crystal & symmetry & case & functional & remark & quadrupole coupling constant C$_{Q}$(²⁷Al) [MHz] & η$_{Q}$ & integrated spin magnetization in the atom's Voronoi volume [electrons] & site-projected net spin of s character (PAW sphere) [electrons] & p contribution to the site's PAW-sphere spin magnetisation [electrons] & d-projected spin magnetization within the atom's PAW sphere [electrons] \\
\hline
α-aluminum oxide & R$\bar{3}$c & aluminum interstitial, charge +2, spin 1/2, about C3 symmetry, nucleus: Al with 3 O at 1.77 Å and 1 Al at 2.25 Å, with the most spin & hybrid DFT (HSE06) & this charge is never the stable one & -17.6 & 0.00 & 0.344 & 0.139 & 0.117 & 0.017 \\